Simulation summary

r2SCAN+U predicts that Cr5 O10 V1 (P-1) has a largest atomic magnetic moment of 2.29 Bohr magnetons, a magnetization of 0.00 T and an energy of the lowest non-ferromagnetic order relative to the ferromagnetic state of -6.4 meV per magnetic atom. r²SCAN predicts that As2 Be2 Cl1 Li3 (I4/mmm) has a shear modulus G of 32 GPa and a Young's modulus of 79 GPa. r²SCAN gives CuPd2F6 (P-1) a magnetic moment per atom of 0.00 Bohr magnetons per atom. r2SCAN+rVV10 gives the (211) face of LiMgPdSn-type FeCoRuSi a surface energy of 2.92 J/m^2.